DFT results

harmonic transition-state theory on optB88-vdW//rev-vdW-DF2 run on the reaction SiH3OC(CH3)(CHC(CH3)(O))* → SiH2OC(CH3)(CHC(CH3)(O))* + H* on Mo(110) (remark: the same calculation in rev-vdW-DF2 missed its lab check on barriers; a lower, chelated state may have been missed; it probably has a faster way to split) finished: log10 of the rate constant of the forward reaction in s⁻¹ at 200 °C = 12.9, log10 of the rate constant of the forward reaction in s⁻¹ at 300 °C = 13.0, log10 of the rate constant of the forward reaction in s⁻¹ at 400 °C = 13.1
harmonic transition-state theory on r²SCAN+rVV10//rev-vdW-DF2 run on dissociation of adsorbed RuOF into adsorbed RuO and F on I-precovered Ru(0001) (5.9 I atoms per nm²), 1.02 nm² cell (remark: the same calculation in rev-vdW-DF2 missed its lab check on clean surfaces' barriers; the barrier may be too low, as DFT didn't follow the whole path) finished: log10 of the rate constant of the forward reaction in s⁻¹ at 200 °C = 4.1, log10 of the rate constant of the forward reaction in s⁻¹ at 300 °C = 5.5, log10 of the rate constant of the forward reaction in s⁻¹ at 400 °C = 6.4, log10 of the reverse rate constant in s⁻¹ at 300 °C, per site at unit coverages = 1.9